Q: What does r²SCAN give for the (100) CoPt2Ni4 surface in C2/m, #12 (thickness t = 8.4 Å)?
A: The DOS near E_F (about ±0.2 eV) is 0.934 states/eV per atom, the DOS spin polarization near E_F is -67.65 % and the maximum local spin moment is 2.065 Bohr magnetons.

Task: estimate the HSE06 result for the (11-20) Pd2CuIn surface in P3m1, #156 (thickness t = 8.7 Å).
Answer: DOS near E_F (about ±0.2 eV) 0.321 states/eV per atom